First-principles data

| Crystal | Space group | Functional | Result | observed |
|---|---|---|---|---|
| Ag₂HgSiSe₄ | #82 | r²SCAN+rVV10 | crystallographic density D_x 6.20 g/cm3; formation energy with respect to competing phases 20 meV atom⁻¹; cohesive energy per atom 3.13 eV/atom | - |
| CuZn2AlSe4 | I-42m | r2SCAN | crystallographic density D_x 5.04 g/cm3; formation energy with respect to competing phases -1 meV atom⁻¹; cohesive energy per atom 3.37 eV/atom | - |
| Cu₂CdSnSe₃S | #8 | r2SCAN | crystallographic density D_x 5.50 g/cm3; formation energy with respect to competing phases 13 meV atom⁻¹; cohesive energy per atom 3.30 eV/atom | - |
| Hf₂NiAs | #11 | r²SCAN+rVV10 | crystallographic density D_x 12.06 g/cm3; formation energy with respect to competing phases -36 meV atom⁻¹; cohesive energy per atom 6.22 eV/atom; N(E_F) 0.54 per eV per atom | - |
| Ge₃AsP₂ | #12 | r²SCAN+D4 | crystallographic density D_x 4.38 g/cm3; formation energy with respect to competing phases 1 meV atom⁻¹ | - |
| RbLiTiF6 | P312 | r2SCAN | crystallographic density D_x 2.96 g/cm3; formation energy with respect to competing phases 14 meV atom⁻¹; cohesive energy per atom 4.87 eV/atom | - |
| Tm₂Fe₁₇C₃ | #166 | r2SCAN | crystallographic density D_x 8.11 g/cm3; formation energy with respect to competing phases 50 meV atom⁻¹; N(E_F) 0.52 per eV per atom | - |
| Zn₃(PO₄)₂ | #15 | r²SCAN+rVV10 | crystallographic density D_x 4.24 g/cm3; formation energy with respect to competing phases -8 meV atom⁻¹; cohesive energy per atom 4.85 eV/atom | density 3.83 g/cm³ (monoclinic) |
| Zr₆ZnBi₂ | #189 | r²SCAN+rVV10 | crystallographic density D_x 8.45 g/cm3; formation energy with respect to competing phases -39 meV atom⁻¹; cohesive energy per atom 5.17 eV/atom; N(E_F) 0.45 per eV per atom | - |
| orthorhombic La₂TiO₅ | - | r²SCAN+U+rVV10 | crystallographic density D_x 5.48 g/cm3; formation energy with respect to competing phases 5 meV atom⁻¹ | density 5500 kg/m³ |
| Ca₂RhPtP₂ | #26 | r2SCAN | crystallographic density D_x 6.26 g/cm3; formation energy with respect to competing phases 38 meV atom⁻¹; cohesive energy per atom 4.86 eV/atom; N(E_F) 0.67 per eV per atom | - |
| Ba₂YbTaO₆ | #225 | r2SCAN | crystallographic density D_x 8.12 g/cm3; formation energy with respect to competing phases -91 meV atom⁻¹; cohesive energy per atom 6.49 eV/atom | - |
| Na₂MnGeO₄ | #7 | r2SCAN | crystallographic density D_x 3.57 g/cm3; formation energy with respect to competing phases 3 meV atom⁻¹; cohesive energy per atom 4.52 eV/atom | - |
| ScAuAl₂ | #63 | r2SCAN | crystallographic density D_x 6.90 g/cm3; formation energy with respect to competing phases 5 meV atom⁻¹; cohesive energy per atom 4.33 eV/atom; N(E_F) 0.32 per eV per atom | - |
| CaZn3O4 | Cm | r2SCAN | crystallographic density D_x 4.78 g/cm3; formation energy with respect to competing phases 100 meV atom⁻¹; cohesive energy per atom 4.16 eV/atom | - |
| BiPtTe | #198 | r2SCAN | crystallographic density D_x 11.62 g/cm3; formation energy with respect to competing phases -7 meV atom⁻¹; cohesive energy per atom 3.78 eV/atom; N(E_F) 0.47 per eV per atom | BiPtTe (maslovite, Pa-3): density 11.81 g/cm³ |